Computed values

MACE-MPA-0 (machine-learned potential) run on TiGe (P63/mmc) finished: shear modulus (VRH average) = 24.11 GPa, VRH Young's modulus = 66.50 GPa
PBE+U run on FeZnCr4O8 (Cm) finished: maximum local spin moment = 3.720 Bohr magnetons
r2SCAN meta-GGA run on Sn2GeC (P-4m2), -2% biaxial strain in the (001) plane finished: relative change in the (001) interplanar spacing = 1.764 %
HSE06 hybrid DFT run on KLaHf2O6 (P4/mmm, #123) finished: calculated E_g = 5.00 eV